Calculated properties

Crystal, Space group, Case, Theory, Result
ordered MgS0.5Se0.5, R-3m, -, optB88-vdW, cell volume per atom 19.6 Å³/atom
RuPt, Pmma, keeping the RuRh lattice, DFT (r2SCAN), λep 0.551; mean free path le of conduction electrons at room temperature 3.819 nm
vanadium diphosphide, C2/m, -0.8% strain applied along the [001] axis, hybrid DFT (HSE06), N(E) within ~0.2 eV of EF 0.056 states/eV per atom; strain energy 0.976 meV atom⁻¹; longitudinal stress in uniaxial tension (+) or compression (−) -2.961 GPa
Mg2Zn2S3O, Cm, -, DFT (r2SCAN), highest Γ-point phonon frequency of the simulation cell 544.5 cm^-1; mixing enthalpy with respect to Cm MgZnS2 and Cm MgZnO2 77.49 meV atom⁻¹
BaAg2Si2, I4/mmm, -, HISS, cell volume per atom 21.8 Å³/atom
SnGe8Pb3, Pmm2, -, DFT (r2SCAN), lowest q = 0 optical phonon frequency ν_opt (minus sign if imaginary) 10.64 cm^-1
SnHfO3, R3m, -, SevenNet-0 (machine-learned potential), polycrystalline shear modulus in the Voigt-Reuss-Hill approximation 43.21 GPa; isotropic Young's modulus in the Voigt–Reuss–Hill (VRH) scheme 113.8 GPa; highest Γ-point phonon frequency of the simulation cell 742.5 cm^-1; Poisson's ratio from the Hill-averaged bulk and shear moduli 0.317; polycrystalline longitudinal sound velocity 4.538 km/s; transverse acoustic velocity vT in polycrystalline form 2.349 km/s
NbNi2In, P4/mmm, -, OFR2, E_f -0.16 eV/atom